Calculated properties

CaRuIn5 intermetallic in P4/mmm was studied in r2SCAN, where its (ρλ)_max (worst transport axis) equals 19.4 ×10⁻¹⁶ Ω m².
Nb2CrMn in P4/mmm was studied in r2SCAN, where its net magnetization equals 0.18 μ_B/atom.
Within r2SCAN, ZrCoPt2 intermetallic in I4/mmm is found to have a magnetic moment at the Zr site of -0.14 Bohr magnetons, a magnetic moment at the Co site of 1.90 Bohr magnetons and a magnetic moment at the Pt site of 0.12 Bohr magnetons.
C32H22CuF2N6S4 in C2/m was studied in r²SCAN+rVV10, where its heat of formation equals 0.02 eV/atom.
Ba6RhI3Br2 in C2/m was studied in r²SCAN+rVV10, where its net magnetization equals 0.00 μ_B/atom.
Co3Ti3Te2O16 in Cm was studied in r²SCAN+U, where its energy above the hull (EAH) equals 124 meV per atom, its ρ equals 4.95 g cm⁻³ and its formation enthalpy with spin-orbit coupling equals -1.864 eV/atom.
Mg6Cu7 intermetallic in R-3m was studied in r2SCAN, where its shortest Cu–Cu bond length equals 2.50 Å and its distance between the nearest magnesium and copper atoms equals 2.73 Å.
Mg2Pd6Au intermetallic in P42/mnm was studied in r2SCAN, where its real part of the dielectric constant at a wavelength of 633 nm equals -7.2 and its imaginary part of the dielectric function at 633 nm equals 19.
Within r²SCAN+rVV10, BaGa2GeS6 in C2/c is found to have a calculated electronic band gap of 2.43 eV. In the lab, BaGa2GeS6 (trigonal, R3) shows a band gap of 3.26 eV.
Within r2SCAN, AgPd3S4 (silver palladium sulfide) in P42/m is found to have a spectral reflectance R(λ) at 450 nm of 43 %, a spectral reflectance R(λ) at 550 nm of 41 %, a spectral reflectance R(λ) at 633 nm of 41 % and a spectral reflectance R(λ) at 650 nm of 40 %.
Within r²SCAN+U, axinite-(Fe) (Ca2FeAl2HSi4BO16) is found to have a conduction-band density-of-states effective mass of 5.9 mₑ, a Nc at 300 K of 3.6e+20 per cm³, an energy difference from the first conduction band to the next with the same spin of 0.02 eV, an absolute energy difference between the majority- and minority-spin conduction band edges of 0.47 eV, a mh* (DOS) of 21 mₑ and an effective density of states in the valence band at 300 K of 2.5e+21 per cm³.
Within r2SCAN, Sc3Mg2Rh intermetallic in Cmmm is found to have an unscreened plasma frequency of 2.62 eV, an RMS Fermi velocity of 3.01 ×10⁵ m/s, an interconnect figure of merit ρλ of 23.6 ×10⁻¹⁶ Ω m², a minimum plasma frequency of 2.32 eV, an ωp,max of 2.79 eV and a best-axis ρλ of 20.6 ×10⁻¹⁶ Ω m².
Within r2SCAN, Hf5Ru4Cu intermetallic in P4/mmm is found to have a n(Hf 5d) per atom summed over filled states of 2.9, an occupied Hf 5d band centre relative to EF of -2.87 eV, a n(Ru 4d) per atom summed over filled states of 7.4, an occupied Ru 4d band centre relative to EF of -2.82 eV, a n(Cu 3d) per atom summed over filled states of 9.6 and an occupied Cu 3d band centre relative to EF of -3.46 eV.
La2Pd4SnP3 (lanthanum palladium tin phosphide) in P-4m2 was studied in r2SCAN, where its (ρλ)_max (worst transport axis) equals 60.7 ×10⁻¹⁶ Ω m².
Sr2RhIr3 intermetallic in R-3m was studied in r2SCAN, where its d(log moment)/d(log volume) equals 4.58 and its bulk modulus −V(∂P/∂V) equals 148 GPa.
Within r2SCAN, CaLa2Pt2 intermetallic in P4/mbm is found to have an atomic volume of 26.6 Å³/atom.